Computed values

According to DFT-PBEsol, a (110)-cut slab of LaY4Au5 (≈10-Å-thick layer) has a lattice constant a of 5.053 Å, a lattice constant b of 18.00 Å, a mean distance to the nearest neighbour of 2.939 Å and a height between the outermost atoms of 7.802 Å.

At the DFT-r2SCAN level, a substitutional Ca impurity at the Ba site (Ca_Ba) in Ba-122 (BaFe2As2) (1-in-5 replacement) shows a lattice constant a of 3.921 Å, a lattice constant c of 12.39 Å, a mean distance from the doped site to its 22 nearest neighbours of 3.651 Å and a change in volume per atom of -2.233 %.

At the DFT-r2SCAN level, Y4GeBiSe2 (P2/m) shows a lattice constant a of 7.255 Å, a lattice constant b of 4.208 Å and a lattice constant c of 7.351 Å.

At the DFT-r2SCAN level, CaMgCu (P31m) shows a lattice constant a of 7.465 Å and a lattice constant c of 4.229 Å.

At the DFT-r2SCAN level, ScZr3O (Pm-3m) shows a lattice constant a of 4.554 Å, a density of 5.885 g/cm³, a mean distance to the nearest neighbour of 2.465 Å and a mean distance from O to its 6 nearest neighbours of 2.277 Å.

According to DFT-r2SCAN, a substitutional Zn impurity at the Ga site (Zn_Ga) (site 2 of 2) in In4Ga3Sb7 (I-4m2) (1-in-6 replacement) has a lattice constant a of 4.497 Å, a lattice constant c of 44.69 Å, a mean distance from the doped site to its 4 nearest neighbours of 2.652 Å and a change in volume per atom of -0.399 %.

At the DFT-r2SCAN level, a substitutional Na impurity at the Sr site (Na_Sr) in SrLa2Ag (P4mm) (1-in-8 replacement) shows a lattice constant a of 3.824 Å, a lattice constant c of 9.549 Å, a mean distance from the doped site to its 13 nearest neighbours of 3.772 Å and a change in volume per atom of -0.881 %.

At the DFT-r2SCAN level, Mg2La3Ga9 (C2/m) shows a lattice constant a of 10.94 Å, a lattice constant b of 13.49 Å and a lattice constant c of 4.349 Å.